At the DFT (LDA) level, rhombohedral barium bismuthate shows a density of states within about 0.2 eV of the Fermi energy of 0.073 states/eV per atom. According to HSE03, CdSnSSe (P4/mmm) has a calculated E_g of 0.0 eV. At the DFT (r2SCAN) level, ZrHfPbBaO6 (Pmmm) (uniaxial [010] strain of +2%) shows a calculated smallest direct gap of 4.111 eV. According to DFT (LDA), B4N3As (Imm2) (remark: doubtful: it includes the strain energy of another functional's geometry) has a ΔH_f of -0.6 eV/atom.